DFT results

compound & system & theory & remark & isotropic ²⁷Al HFCC [MHz] & ²⁷Al anisotropic hyperfine constant b (A∥ = a + 2b) [MHz] \\
\hline
AlN & Mo substituting for Al, charge +1, spin 1, about C3v symmetry, nucleus: Al with 4 N at 1.86 to 1.92 Å, 3.0 Å from the atom with the most spin, mean of 3 alike & hybrid DFT (HSE06) & the isotropic part lacks core polarization & 15.2 & 1.03 \\